Simulation summary

## symmetrically dimerized bare diamond(100)(2×1) surface, surface C atom (bonded to 3 C, and to Hf of the adsorbate; 0.1 Å above the adsorbate-free surface's top heavy atom) beside reacted Hf(NMe2)4 (split into C8H23HfN4 (on C) and H (on C)), coverage 0.99 × 10¹⁴ cm⁻²
r²SCAN ΔSCF on r²SCAN+rVV10 geometries results
remark: its lab check passed, but had no case like this; other products may be lower
EB(C 1s) (adsorbate-free surface E_vac = 0, calibrated to one experimental line): 288.82 eV
C 1s binding energy shift relative to the substrate peak: -2.13 eV
initial-state component of the C 1s binding energy shift with respect to the substrate line: -1.83 eV
C 1s final-state shift vs. the substrate line: -0.30 eV

## amorphous In-Zn oxide (In:Zn = 1:3), O atom (bonded to 1 In and 3 Zn at 1.93 to 2.19 Å), defect-free, quenched sample 6
r²SCAN results
remark: such values missed their lab check; a learned potential made the glass
¹⁷O quadrupolar coupling constant C_Q: 2.93 MHz
η (EFG): 0.57

## dissociation of adsorbed O₃ into adsorbed O₂ and O on PF₃-precovered Ru(0001) (2.9 PF₃ per nm²), slab area 1.02 × 10⁻¹⁴ cm² per cell
optB88-vdW//rev-vdW-DF2 results
remark: not checked against measurements; an adsorbed state may be short-lived; only a state on top of the layer, and a chemisorbed one may have been missed; it may split as it lands
reaction energy with each species adsorbed separately: -6.48 eV

## Ir(111) (clean), band of the bend of CH bonded to two C and Ir (mixed with the C-C stretch of CH bonded to two C and Ir; bend of CH bonded to two C and Ru; the 3rd highest in wavenumber of 5 such; 2 modes per cell) at the reacting site after the step RuCp2 → Ru(C5H5)* + C5H5*, computational cell 1.0 nm² in area
GGA-PBEsol results
remark: such values missed their lab check in r2SCAN+rVV10; the product may have lower forms
intensity-weighted centroid of the harmonic frequencies: 1025 cm^-1

## bixbyite In₂O₃, substitutional Zn impurity at the In site, C2-symmetric In site, neutral, 1 unpaired electron
PBEsol (partly with r²SCAN force constants) + T-matrix and Boltzmann transport results
remark: the same calculation in r2SCAN missed its lab check; leaves out scattering by the defect's spin or reorientation; the change in the bonds probably reaches beyond the atoms calculated; sensitive to a small gap between the defect's levels
critical defect density nc for a 10% loss of lattice thermal conductivity (LTC) at 300 K: 1.4e+20 per cm³

## amorphous oxide with a metal composition of In:Ga:Zn = 1:1:4, metal atom (of those within 4 Å) whose 1s level changes most at interstitial H (charge +1)
r²SCAN ΔSCF results
remark: not checked against measurements; a learned potential made the glass; most sites include a lasting rearrangement of the glass
dispersion (1 s.d.) of indium 3d core-level shifts among the 5 such sites occupied by indium: 0.29 eV

## gas-phase dissociative electron attachment e⁻ + TiCp(NH2)2 → Ti(NH2)2 + Cp⁻
CCSD(T)//ωB97X-D3(BJ) results
remark: not checked against measurements
reaction threshold energy from thermochemistry at 0 K: 2.69 eV

## cubic Al₂Sc (Fd3̄m), N–vacancy defect pair (Nᵢ–V(Sc))
RPBE results
remark: not checked against measurements; only metastable, as the same atoms are lower as a pair
formation energy relative to the most stable N site in the extreme Al-rich limit, where a native defect has zero formation energy: 1.04 eV
formation energy relative to the most stable N site in the extreme Sc-rich limit, where a native defect has zero formation energy: 2.89 eV
formation energy relative to the most stable N site, at the midpoint of the chemical potential range: 1.96 eV

## clean GaN(101̄0), N atom (bonded to N, and to N of the surface) of intact adsorbed N2O, coverage 1.01 × 10¹⁴ cm⁻²
PBEsol ΔSCF on r²SCAN+rVV10 geometries results
remark: not checked against measurements
N 1s binding energy shift relative to N bonded to N in gas-phase N₂O: -3.70 eV

## W(110) (clean surface), C atom (in CO; bonded to O, and to 3 W of the surface) of the adsorbed product of the step Ni(CO)4 → Ni(CO)3* + CO*, coverage 0.88 × 10¹⁴ cm⁻²
RPBE ΔSCF on r²SCAN+rVV10 geometries results
remark: not checked against measurements; the product may have lower forms
C 1s BE shift (adsorbate-free surface WF added, ref. C bound to O and Ni in Ni(CO)₄ gas): -4.19 eV

## the gas-phase protolysis Nb(CH3O)5 + HCl → Nb(CH3O)4Cl + CH3OH
r²SCAN-D4//ωB97X-D3(BJ) results
remark: the same calculation in ωB97M-V missed its lab check on transition metals' reaction enthalpies
enthalpy change of the reaction at 298 K: -35.1 kJ/mol

## amorphous In-Ga-Zn oxide (In:Ga:Zn = 1:1:2), O atom (bonded to 1 In, 1 Ga and 1 Zn; 3.75 Å from the defect) at interstitial H (charge -1; as H on metal; nearest metals Ga at 1.7 Å, Zn at 1.8 Å, Zn at 2.3 Å, Ga at 2.4 Å and Ga at 3.5 Å)
r²SCAN results
remark: not checked against measurements; a learned potential made the glass; usually not the lowest form at this charge; without the cell's charged background, about 0.2 eV higher per unit of positive charge; with the core hole its sign may differ
O 1s XPS binding energy shift (initial-state approximation) referenced to the mean of all O sites in the defect-free film: -0.29 eV
initial-state O 1s core-level shift (CLS) from the same atom's binding energy in the pristine structure: 0.08 eV

## N₂O adsorbate on a clean GaAs(110) substrate, adsorbed without dissociation, 0.74/nm²
r²SCAN+rVV10 results
remark: at best metastable, as a reacted form is lower in r2SCAN+rVV10
Q_Bader(adsorbate), net: -0.03 e
VL shift upon adsorption: -0.21 eV

## amorphous HfO₂ with 6.7 OH groups/nm², C atom (bonded to 3 H and N; one of 2 alike) of intact adsorbed SiH3(NMe2), coverage 0.84 × 10¹⁴ cm⁻²
r²SCAN ΔSCF on r²SCAN+rVV10 geometries results
remark: not checked against measurements; one small patch, and a learned potential made the glass
core-level C 1s binding-energy shift (relative to C bonded to 3 H and N in gaseous SiH3(NMe2)): -1.07 eV
initial-state part of the C 1s shift (relative to C bonded to 3 H and N in gaseous SiH3(NMe2)): 0.22 eV
final-state (screening) part of the C 1s shift (relative to C bonded to 3 H and N in gaseous SiH3(NMe2)): -1.29 eV

## O vacancy near the interface of SiO₂ on Si₀.₅Ge₀.₅(001) at the in-plane lattice constant of Si, 5.7 Å into the amorphous SiO2 from interface 1, total charge 0, reaction: Si-Si + HF → Si-F + H-Si
r²SCAN + harmonic transition-state theory results
remark: one path at one site in one model; only H's modes are counted; no tunnelling; not checked against measurements
hydrogen/deuterium rate ratio of the back reaction at 125 °C: 2.7
hydrogen/deuterium rate ratio of the back reaction at 400 °C: 1.9

## monolayer PtSe2 on a polar monolayer of α-In2Se3-type In2Te3, 2×2 on √3×√3 cells, rotated by 30°, the polar layer strained to fit, as the polar layer's dipole switches from away from PtSe2 to toward it
rev-vdW-DF2 results
remark: not checked against measurements; sensitive to the choice of valence shells
area-normalised change in total energy: 1.28 meV/Å^2